bare Cu(111), reaction RuO4 → RuO3* + O* at a full inhibitor layer of 1-octanethiol (bound by OctSH → C8H17S* + ½ H2; 6.1 per nm²), 1.48 nm² cell, gas at 10 Pa by transition-state theory on optB88-vdW//r2SCAN+rVV10 (remark: not checked against measurements; from a constrained structure, not a true saddle; the top may be a constrained point on the way into the layer; with estimated vibrations) => lg(r_net / s⁻¹) per site, competing pathways excluded, T = 150 °C -18.7, lg(r_net / s⁻¹) per site, competing pathways excluded, T = 250 °C -15.1, lg(r_net / s⁻¹) per site, competing pathways excluded, T = 350 °C -12.5
hydroxylated rutile SnO₂(110) (4.7 terminal and 4.7 bridging OH per nm²), HfCl4 adsorbed, 1.29 nm² periodic slab, gas held at 10 Pa by transition-state theory on ωB97M-V//r2SCAN+rVV10 (remark: not checked against measurements; sensitive to the slab's thickness) => log10 θ_mol,eq (fractional, non-reactive) at 250 °C 0.0
clean Mo(110) surface, MoCl5 adsorbed on a full inhibitor layer of octylphosphonic acid (bound by OctPO3H2 → PC8H18O3* + ½ H2; 5.9 per nm²), 1.54 nm² periodic slab, gas held at 10 Pa by transition-state theory on rev-vdW-DF2//r2SCAN+rVV10 (remark: not checked against measurements; the adsorbed precursor is ionized, so this holds only at about one per cell; with estimated vibrations) => log10 θ_mol,eq (fractional, non-reactive) at 400 °C -6.0
Si(110), with one H on each top Si atom, Si3H8 adsorbed, 1.25 nm² cell by r2SCAN+rVV10 (remark: not checked against measurements) => molecular adsorption energy (negative if bound) -0.33 eV
a-HfO₂ with a surface OH coverage of 6.7 per nm², diethylzinc adsorbed on a full inhibitor layer of aniline (bound by aniline + OH* → C6H6N* + H2O; 4.2 per nm²), less one molecule per cell,, 1.19 nm² periodic slab, gas held at 10 Pa by transition-state theory on ωB97M-V//r2SCAN+rVV10 (remark: not checked against measurements; one patch of a glass that a learned potential made; with estimated vibrations) => log10 θ_mol,eq (fractional, non-reactive) at 250 °C -5.2
clean Ru(0001) surface, tricarbonyl(trimethylenemethane)ruthenium adsorbed on a full inhibitor layer of octylphosphonic acid (bound by OctPO3H2 → PC8H18O3* + ½ H2; 5.7 per nm²), 1.57 nm² periodic slab, gas held at 10 Pa by transition-state theory on r2SCAN+rVV10 (remark: not checked against measurements; with estimated vibrations) => log10 θ_mol,eq (fractional, non-reactive) at 250 °C -11.2
a-InGaZnO₄ with a surface OH coverage of 6.9 per nm², tricarbonyl(2,3-dimethylbutadiene)ruthenium adsorbed, surface cell area 1.16 nm² by HSE06-D3(BJ)//r2SCAN+rVV10 (remark: not checked against measurements; one patch of a glass that a learned potential made; the slab has a lower form) => molecular adsorption energy (negative if bound) -0.96 eV
non-crystalline SiO₂ (OH coverage 4.1 nm⁻²) carrying the adduct of O-H* + Ru(cymene)(chd) → O-Ru(cymene)(chd·H)*, H2 adsorbed, surface cell area 1.45 nm² by transition-state theory on rev-vdW-DF2//r2SCAN+rVV10 (remark: not checked against measurements; one patch of a glass that a learned potential made; the precursor's own reaction is doubtful; the slab has a lower form) => Arrhenius E_des for intact molecular desorption at 250 °C 0.04 eV, log10 of the molecular desorption rate constant in s⁻¹ at 150 °C 11.5, log10 of the molecular desorption rate constant in s⁻¹ at 250 °C 11.7, log10 of the molecular desorption rate constant in s⁻¹ at 350 °C 11.7, log10 of the molecular desorption rate constant in s⁻¹ at 450 °C 11.7
clean Rh(111) surface, reaction MoCl5 → MoCl4* + Cl* at a full inhibitor layer of aniline (bound by aniline → C6H6N* + ½ H2; 3.0 per nm²), less one molecule per cell,, surface cell area 0.99 nm² by r2SCAN+rVV10 (remark: other bonds change too; r2SCAN+rVV10's magnetism here may be an artefact; the inhibitors move aside, over an unknown barrier) => Bader net atomic charge of the reacting Mo at the saddle point 1.52 e, Bader net atomic charge of the reacting Cl at the saddle point -0.48 e
TiN (100), bare, inhibitor layer of 1,3-diisopropylimidazol-2-ylidene (bound by IiPr → C9H15N2* + ½ H2), 1.78 nm² supercell, coverage of 0.6 molecules/nm² by r2SCAN+rVV10 (remark: its electronic state is in doubt) => electron work function 2.49 eV
bare W(110), reaction MoO2(acac)2 → MoO(acac)2* + O* (MoO2(acac)2 = bis(acetylacetonato)dioxomolybdenum) at a full inhibitor layer of butanethiol (bound by BuSH → C4H9S* + ½ H2; 6.1 per nm²), less one molecule per cell,, 1.48 nm² cell by optB88-vdW//r2SCAN+rVV10 (remark: not checked against measurements; the inhibitors move aside, over an unknown barrier; the reference layer relaxed to a lower form; the top may be a constrained point on the way into the layer) => E_TS − E(separated reactants) 2.28 eV, shift of the transition-state energy by the inhibitor, inhibited less uninhibited surface, each at its best site 7.74 eV
H-covered Co(0001) (1 ML, fcc sites), reaction MoCl5 → MoCl4* + Cl*, 0.84 nm² periodic slab, gas held at 10 Pa by transition-state theory on r2SCAN+rVV10 (remark: this method missed its lab check on sticking probabilities; a product has no bond to the surface, and might desorb; another reaction may be faster; the saddle may be that of another motion) => log10 of the reverse rate constant in s⁻¹ at 250 °C 11.4